{"compound": "gallium mononitride (GaN)", "system": "complex of B substituting for Ga and As substituting for N, charge 0, Cs symmetry, local vibrational mode: the 3rd highest of 5, in a phonon gap", "method": "r2SCAN", "fractional contribution to the mode's kinetic energy from the larger contributor of 2 nitrogen atoms 1.63 Å from the defect's boron": 0.28, "fractional contribution to the mode's kinetic energy from the smaller contributor of 2 nitrogen atoms 1.63 Å from the defect's boron": 0.25, "proportion of the vibrational mode's kinetic energy localised on the boron of the defect": 0.25, "fractional contribution to the kinetic energy of the mode from one nitrogen atom located 1.65 Å from the defect boron": 0.05, "angle between the c axis and the displacement of the defect B atom [°]": 89}
{"compound": "2H-molybdenum(IV) sulfide", "system": "complex of Ti substituting for Mo and O substituting for S, 2H polytype, at the measured lattice, charge -2, Cs symmetry, local vibrational mode: the 2nd highest of 3", "method": "r2SCAN", "remark": "may lie within the host's longitudinal optical band", "proportion of the vibrational mode's kinetic energy localised on the oxygen of the defect": 0.84, "mode KE fraction on one Ti (2.02 Å from defect O)": 0.05, "mode KE fraction on one Mo (2.06 Å from defect O)": 0.04, "mode KE fraction on one Mo (2.05 Å from defect O)": 0.04, "angle between the c axis and the displacement of the defect O atom [°]": 90}
{"compound": "diamond-cubic Ge", "space_group": "Fd-3m", "system": "Si on Ge's site next to interstitial O, at the measured lattice, charge 0, Cs symmetry, local vibrational mode: the 2nd highest of 4", "method": "r2SCAN", "proportion of the vibrational mode's kinetic energy localised on the silicon of the defect": 0.48, "proportion of the vibrational mode's kinetic energy localised on the oxygen of the defect": 0.29, "mode KE fraction on one Ge (1.78 Å from defect O)": 0.21, "tilt of the defect Si atom's oscillation direction away from ⟨111⟩ [°]": 27}
{"compound": "gallium monoarsenide (GaAs)", "system": "O substituting for As, charge +1, C3v symmetry, local vibrational mode: the 2nd highest of 2", "method": "r2SCAN", "remark": "may lie within the host's longitudinal optical band", "proportion of the vibrational mode's kinetic energy localised on the oxygen of the defect": 0.44, "largest single-atom fractional contribution to the mode kinetic energy among the 3 Ga neighbors 2.02 Å away from the O of the defect": 0.09, "fraction of the mode's kinetic energy on a Ga atom 2.02 Å from the defect's O atom (2nd largest fraction among 3 such atoms)": 0.09, "mode KE fraction on one Ga at 2.02 Å from defect O (3rd highest of 3 values)": 0.09, "tilt of the defect O atom's oscillation direction away from ⟨111⟩ [°]": 0}
{"compound": "zinc telluride (ZnTe)", "system": "complex of interstitial H and interstitial H, charge 0, nearly D2d symmetry, local vibrational mode: the 2nd highest of 4, mainly a rattling of the whole H2 molecule, 2-fold degenerate", "method": "r2SCAN", "proportion of the vibrational mode's kinetic energy carried by the other atom of the defect's H pair": 0.51, "mode kinetic energy fraction on one of the two defect H atoms": 0.49}
{"compound": "monoclinic zirconium oxide", "system": "complex of Sr substituting for Zr and Si substituting for Zr, charge -2, C1 symmetry, local vibrational mode: the highest of 3, mainly a stretch of O-Si", "method": "r2SCAN", "remark": "the structure may be metastable in r2SCAN", "fractional contribution to the kinetic energy of the mode from one oxygen atom located 1.61 Å from the defect silicon": 0.55, "proportion of the vibrational mode's kinetic energy localised on the silicon of the defect": 0.39, "fractional contribution to the kinetic energy of the mode from one oxygen atom located 1.67 Å from the defect silicon": 0.03}
{"compound": "hexagonal lanthanum(III) oxide", "space_group": "P-3m1, trigonal", "system": "complex of an O self-interstitial and Hf substituting for La, charge -1, C3 but nearly C3v symmetry, local vibrational mode: the highest of 4, an asymmetric Hf-O-O stretch", "method": "r2SCAN", "remark": "the structure may be metastable in r2SCAN", "proportion of the vibrational mode's kinetic energy localised on the oxygen of the defect": 0.67, "modal KE fraction (O neighbor, 2.43 Å from defect O)": 0.11, "modal KE fraction (O neighbor, 2.98 Å from defect O)": 0.05, "modal KE fraction (O neighbor, 2.99 Å from defect O)": 0.05, "modal KE fraction (O neighbor, 3.02 Å from defect O)": 0.05, "angle between the c axis and the displacement of the defect O atom [°]": 0}
{"compound": "aluminium arsenide (AlAs)", "system": "complex of interstitial H and O substituting for As, charge +2, Cs symmetry, local vibrational mode: the 6th highest of 7, in a phonon gap", "method": "r2SCAN", "proportion of the vibrational mode's kinetic energy localised on the oxygen of the defect": 0.43, "modal KE fraction (nearby As, higher value of 2)": 0.12, "modal KE fraction (nearby As, lower value of 2)": 0.11, "fractional contribution to the mode's kinetic energy from the larger contributor of 2 aluminum atoms 1.93 Å from the defect's oxygen": 0.08, "fractional contribution to the mode's kinetic energy from the smaller contributor of 2 aluminum atoms 1.93 Å from the defect's oxygen": 0.07, "tilt of the defect O atom's oscillation direction away from ⟨111⟩ [°]": 22}
{"compound": "bixbyite In2O3", "space_group": "Ia-3", "system": "S on O's site, charge +2, C1 symmetry, local vibrational mode: the only one, mainly a stretch of O-S", "method": "r2SCAN", "fractional contribution to the kinetic energy of the mode from one oxygen atom located 1.68 Å from the defect sulfur": 0.67, "proportion of the vibrational mode's kinetic energy localised on the sulfur of the defect": 0.29, "tilt of the defect S atom's oscillation direction away from ⟨110⟩ [°]": 2}
{"compound": "zinc monoxide (ZnO)", "system": "complex of Si substituting for Zn and Cu substituting for Zn, charge +1, C1 symmetry, local vibrational mode: the 5th highest of 6, mostly of atoms other than the defect's Si, in a phonon gap", "method": "r2SCAN", "fractional contribution to the mode's kinetic energy from the larger contributor of 2 oxygen atoms 1.67 Å from the defect's silicon": 0.26, "fractional contribution to the mode's kinetic energy from the smaller contributor of 2 oxygen atoms 1.67 Å from the defect's silicon": 0.24, "fractional contribution to the kinetic energy of the mode from one oxygen atom located 1.63 Å from the defect silicon": 0.19, "mode KE fraction on one nearby O": 0.07, "mode KE fraction on one nearby Zn": 0.02, "proportion of the vibrational mode's kinetic energy localised on the silicon of the defect": 0.02}
{"compound": "zinc-blende InP", "space_group": "F-43m", "system": "Be on In's site next to Si on In's site, charge 0, Cs symmetry, local vibrational mode: the 7th highest of 12 found about its light atoms, mostly of atoms other than the defect's Be and Si, in a phonon gap", "method": "r2SCAN", "remark": "further local modes may be missing; the cell may be too small", "lesser of the fractional contributions to the mode kinetic energy from the 2 P neighbours 2.24 Å away from the Be of the defect": 0.07, "proportion of the vibrational mode's kinetic energy localised on the beryllium of the defect": 0.04}
{"compound": "ferroelectric orthorhombic hafnium dioxide", "system": "complex of Sc substituting for Hf and N substituting for O, charge +3, at a 3-fold site of O, C1 symmetry, local vibrational mode: the highest of 2", "method": "r2SCAN", "proportion of the vibrational mode's kinetic energy localised on the nitrogen of the defect": 0.61, "fractional contribution to the kinetic energy of the mode from one oxygen atom located 1.36 Å from the defect nitrogen": 0.22, "fractional contribution to the kinetic energy of the mode from one oxygen atom located 1.37 Å from the defect nitrogen": 0.16}
{"compound": "4H-SiC", "space_group": "P63mc", "system": "Mg on Si's site next to Sc on Si's site, 4H polytype, charge -1, Cs symmetry, local vibrational mode: the 3rd highest of 3, mostly of atoms other than the defect's Mg, in a phonon gap", "method": "r2SCAN", "remark": "the ground state's spin is unsure", "mode KE fraction on one C (2.10 Å from defect Mg)": 0.53, "modal KE fraction (nearby Si, higher value of 2)": 0.07, "modal KE fraction (nearby Si, lower value of 2)": 0.07, "mode KE fraction on one C (2.08 Å from defect Mg)": 0.04, "proportion of the vibrational mode's kinetic energy localised on the magnesium of the defect": 0.04}
{"compound": "zirconium(IV) silicate (ZrSiO4)", "space_group": "I41/amd, tetragonal", "system": "complex of a Si vacancy and P substituting for Si, charge 0, Cs symmetry, local vibrational mode: the highest of 2, mainly a stretch of O-O", "method": "r2SCAN", "proportion of the vibrational mode's kinetic energy localised on the oxygen of the defect": 0.50, "modal KE fraction (O neighbor, 1.31 Å from defect O)": 0.50, "angle between the c axis and the displacement of the defect O atom [°]": 89}
{"compound": "HfSiO4", "space_group": "I41/amd", "system": "N on O's site next to Si on Hf's site, charge 0, Cs symmetry, local vibrational mode: the highest of 3, mainly a stretch of Si-N, in a phonon gap", "method": "r2SCAN", "remark": "may depend on the cell's size and k-points", "fractional contribution to the kinetic energy of the mode from one oxygen atom located 1.86 Å from the defect silicon": 0.02, "angle between the c axis and the displacement of the defect N atom [°]": 53}
{"compound": "hexagonal germanium oxide", "system": "complex of interstitial H and a Ge vacancy, charge -1, C1 symmetry, local vibrational mode: the 2nd highest of 5, a bend or wag of H across its bond to O", "method": "r2SCAN", "proportion of the vibrational mode's kinetic energy localised on the hydrogen of the defect": 0.91, "fractional contribution to the kinetic energy of the mode from one oxygen atom located 1.02 Å from the defect hydrogen": 0.07, "angle between the c axis and the displacement of the defect H atom [°]": 33}